Crystal, Space group, System, expt., Method, Remark, Result
Al4 Fe1 La1, No. 51, -, -, SevenNet-l3i5 (machine-learned potential), -, ΔE_f -0.5 eV atom⁻¹
NbW3Ni4Ge4, Pm, -, -, DFT (LDA), -, "near-Fermi-level density of states (DOS, window half-width ≈ 0.4 eV) 0.480 states/eV per atom"
Mn2Rh3Ge, P-3m1, "(11-20) surface, 4.2 Å film", -, DFT-PBEsol, -, net spin moment 1.4 μB/atom
Au1 P1 Sr1(110), No. 198, d_slab = 9.3 Å, -, PET-OMAD-S (machine-learned potential), -, γ_surf 0.6 J/m²
As3 Ir4 Sb1 Te4, No. 1, -, -, DFT-HSE06, -, average distance from Sb to its 4 nearest neighbors 2.616 Å
C1 Ge1 Si1(100), No. 119, d_slab = 10.0 Å, -, DFT-HSE06, -, work function 4.5 eV
RbLaTl2I6, R3, "neutral Tl vacancy (site 2 of 2), 30-atom cell, from the pure elements", -, r²SCAN+D3(BJ)-ATM, doubtful: it includes the strain energy of another functional's geometry, defect formation energy 2.4 eV
Al6 Ir1 Si2, No. 189, -, -, PET-OMat-S (machine-learned potential), -, lowest zone-center optical phonon frequency (negative if imaginary) 23.70 1/cm
Ba1 P1 Pd1, No. 198, -, -, DFT-HSE06, -, "near-Fermi-level density of states (DOS, window half-width ≈ 0.4 eV) 0.346 states/eV per atom"
Co3Cu2, R-3m, -, -, DFT-PBEsol, -, elastic stiffness constant C13 106.9 GPa; elastic stiffness constant C33 371.2 GPa; elastic stiffness constant C44 76.09 GPa; highest spin moment of any atom 1.624 μB; Poisson's ratio (Voigt–Reuss–Hill average) 0.300; longitudinal sound velocity v_l (polycrystalline) 5.955 km s⁻¹
Ag2 Al1 Co3(100), No. 12, d_slab = 4.1 Å, -, PBEsol+SOC, -, calculated electronic band gap 0.0 eV
C4 Cr6 Hf1 N4 Ti1, No. 2, -, -, HSEsol, -, "near-Fermi-level density of states (DOS, window half-width ≈ 0.4 eV) 0.217 states/eV per atom; mixing energy relative to HfCr3C2N2 and TiCr3C2N2 in the C2/m structure 9.920 meV per atom"
Bi1 Ga1 Sb2 Se6, -, "neutral antimony vacancy (V_Sb) (5-fold site) in a sheet, 20-atom supercell", -, DFT-PBEsol, -, vertical distance between the top and bottom atoms 7.459 Å; average nearest-neighbor outward relaxation at the defect site -0.324 Å; largest displacement of a host atom 1.225 Å
Cu1 Hf4 Rh1(101), No. 123, d_slab = 12.2 Å, -, BEEF-vdW, -, calculated electronic band gap 0.0 eV
As2 Cd1, No. 98, "nickel at the cadmium position (Ni_Cd), 1/8 substitution", undoped As2 Cd1 (I4122): band gap 1.0 eV (298 K), DD-RSH-CAM, -, calculated largest gap near E_F 0.840 eV; calculated energy separation between the highest filled and lowest empty states 0.840 eV
La3Pt4Ga4, Immm, -, -, DFT-PBEsol, -, "near-Fermi-level density of states (DOS, window half-width ≈ 0.4 eV) 0.695 states/eV per atom; polycrystalline shear modulus in the Voigt-Reuss-Hill approximation 30.97 GPa; E_VRH 84.89 GPa; frequency of the highest optical mode at Γ in the computed cell 232.9 1/cm; Poisson's ratio (Voigt–Reuss–Hill average) 0.371; longitudinal sound velocity v_l (polycrystalline) 3.736 km s⁻¹"